DFT results

| Compound | Symmetry | System | Method | Remark | Result |
|---|---|---|---|---|---|
| CuYP | - | thin film exposing the (11-20) face, about 8 Å thick (on the ordered crystal's own axes), with Co for the outermost Cu | HISS | - | net magnetization 0.1 μB per atom |
| ordered Ge₁.₅Si₁.₅N₄ | P-6 | C incorporated on the Ge sublattice, 1 in 6 | PBEsol | - | median photon energy of the optical transitions 8.851 eV |
| Zn₂CaRb₂Se₂S₂ | Cm | - | HSE06 | doubtful | harmonic mean of the directional hole effective masses 0.862 m_e |
| In₃SeF₇ | P3m1 | - | r2SCAN+D3(BJ) | - | conduction-band effective mass 0.56 m_e |